| formula | space group | theory | absorption of a small sphere in water (400 to 700 nm) [μm²/μm³] | absorption of a small sphere in water (700 to 1350 nm) [μm²/μm³] |
|---|---|---|---|---|
| vanadium(II) sulfide (VS) | P-6m2 | r²SCAN | 12 | 5.5 |